DFT results

Cs3IrF6(010) surface (space group C2/m), d_slab = 6.4 Å | HSE06 | mean NN distance 2.270 angstrom | distance between the top and bottom atomic planes of the slab 5.054 angstrom | minimum atomic pair distance r_min 1.995 angstrom
MgZrAl (space group P-62m), (10-10) surface, 13.6 Å film | r2SCAN | mean NN distance 2.851 angstrom | distance between the top and bottom atomic planes of the slab 11.86 angstrom | minimum atomic pair distance r_min 2.801 angstrom
Pb3SnS4(010) surface (space group P2_1/m), d_slab = 4.1 Å | HSE06 | mean NN distance 2.664 angstrom | distance between the top and bottom atomic planes of the slab 2.120 angstrom | minimum atomic pair distance r_min 2.581 angstrom
Mo2RhNi(110) surface (space group Pmmm), d_slab = 11.0 Å | r2SCAN | mean NN distance 2.579 angstrom | distance between the top and bottom atomic planes of the slab 8.791 angstrom | minimum atomic pair distance r_min 2.512 angstrom